DFT results

Task: estimate the r²SCAN+U result for LiBa4Np3O12 (R-3).
Answer: theoretical E_g (direct) 1.95 eV and theoretical band gap in the presence of spin-orbit coupling 1.65 eV

Q: What does DFT-r2SCAN give for AgCrTiS₄ (P2/m)?
A: The average QTAIM charge of Ag is 0.57 e, the average QTAIM charge of Cr is 1.39 e, the average QTAIM charge of Ti is 1.87 e and the average QTAIM charge of S is -0.96 e.